First-principles data

formula & case & functional & remark & result \\
\hline
reaction Ru(acac)2(CO)2* → Ru(acac)2(CO)* + CO* on Ru/Si-terminated CsCl-type RuSi(110) & acac: acetylacetonate & harmonic transition-state theory on rev-vdW-DF2 & this method missed its lab check on barriers & log10(k$_1$/s⁻¹), forward step, T = 200 °C 9.2; log10(k$_1$/s⁻¹), forward step, T = 300 °C 9.8; log10(k$_1$/s⁻¹), forward step, T = 400 °C 10.2; log10 k$_b$ (s⁻¹ per site, unit coverages) at 300 °C -3.3; log10 of the reaction probability per incident gas molecule at 300 °C -2.6 \\
amorphous HfO$_2$ with 6.7 OH/nm² & HfCl4 adsorbed on a full inhibitor layer of HCOOH (bound by HCOOH + OH* → CHO2* + H2O; 6.7 per nm²), less one molecule per cell,, 1.19 nm² cell & transition-state theory on optB88-vdW//r2SCAN+rVV10 & not checked against measurements; one patch of a glass that a learned potential made; with estimated vibrations & molecular desorption activation energy from the local Arrhenius slope at 250 °C 1.26 eV; decadic logarithm of the molecular desorption rate constant in s⁻¹ at 150 °C 3.2; decadic logarithm of the molecular desorption rate constant in s⁻¹ at 250 °C 6.1; decadic logarithm of the molecular desorption rate constant in s⁻¹ at 350 °C 8.0 \\